Computed values

According to DFT-PBEsol, ScAlN2 (R-3m) has a lattice constant a of 3.032 angstrom, a unit-cell parameter c of 14.68 angstrom, a ρ of 4.261 g/cc, a mean distance to the closest neighbouring atom of 2.111 angstrom and a shortest interatomic distance of 2.085 angstrom.
At the DFT (r2SCAN) level, O substituting for N (site 4 of 5) in YSc3InN5 (R3m) (1 in 15) shows a lattice constant a of 3.274 angstrom, a unit-cell parameter c of 39.74 angstrom, an average bond length at the dopant site (6 nearest neighbors) of 2.339 angstrom and a ΔV/V (per-atom volumes) of -0.260 %.
At the DFT-PBE level, a Ge dopant on a Si site in β-Si3N4 (1 in 12) shows a lattice constant a of 7.695 angstrom, a unit-cell parameter c of 2.940 angstrom, an average bond length at the dopant site (4 nearest neighbors) of 1.836 angstrom and a ΔV/V (per-atom volumes) of 1.494 %.
In the lab, ZrTe2 (P-3m1) shows a = 3.94 Å (CdI2 type) and a density of 6.38 g/cm³. At the PBE+D3(BJ) level, ZrTe2 (P-3m1) shows a lattice constant a of 3.875 angstrom, a unit-cell parameter c of 6.540 angstrom, a ρ of 6.762 g/cc, a mean distance to the closest neighbouring atom of 2.888 angstrom and a mean interlayer spacing ⟨d⟩ of 6.540 angstrom.
At the DFT-PBE level, GaAl2Sb3 (Cm) shows a lattice constant a of 7.615 angstrom, a b-axis lattice constant of 13.22 angstrom and a unit-cell parameter c of 4.400 angstrom.
According to DFT-PBE, a sheet of Ge5SiAsP5 has a lattice constant a of 3.658 angstrom, a b-axis lattice constant of 21.46 angstrom and a thickness between the outermost atoms of 5.008 angstrom.
According to DFT (r2SCAN), BaCuO2 (Cmcm) has a lattice constant a of 3.958 angstrom, a b-axis lattice constant of 16.50 angstrom, a unit-cell parameter c of 4.036 angstrom, a ρ of 5.868 g/cc, a mean distance to the closest neighbouring atom of 2.071 angstrom and a shortest interatomic distance of 1.872 angstrom.
When ZrAl2 (P63/mmc) is measured, a = 5.282, c = 8.748 Å (Zn2Mg type). At the DFT (r2SCAN) level, hexagonal Laves phase ZrAl2 shows a lattice constant a of 5.275 angstrom and a unit-cell parameter c of 8.738 angstrom.
According to DFT-PBEsol, an As dopant on a Si site (next to 1 Ge, 4 Si, 3 V and 2 W) in VW3Ge2Si6 (C2/m) (1 in 18) has a lattice constant a of 7.904 angstrom, a b-axis lattice constant of 4.552 angstrom, a unit-cell parameter c of 9.093 angstrom, an average bond length at the dopant site (10 nearest neighbors) of 2.653 angstrom and a ΔV/V (per-atom volumes) of 0.481 %.
At the DFT-PBE level, In2BAs3 (P3m1) (under +3% of biaxial strain in the (0001) plane (on the ordered crystal's own axes)) shows a lattice constant a of 4.190 angstrom and a unit-cell parameter c of 9.995 angstrom.
According to DFT (r2SCAN), B substituting for Si (site 2 of 2) in MoSiC2 (P3m1) (1 in 8) has a lattice constant a of 3.102 angstrom, a unit-cell parameter c of 10.87 angstrom, an average bond length at the dopant site (4 nearest neighbors) of 1.772 angstrom and a ΔV/V (per-atom volumes) of -1.890 %.
At the DFT-PBEsol level, a Cd dopant on an Al site (6-fold site) in ordered In0.5Ga0.5AlO3 (Cm) (1 in 6) shows a lattice constant a of 12.65 angstrom, a b-axis lattice constant of 3.132 angstrom, a unit-cell parameter c of 5.864 angstrom, an average bond length at the dopant site (6 nearest neighbors) of 2.270 angstrom and a ΔV/V (per-atom volumes) of 4.702 %.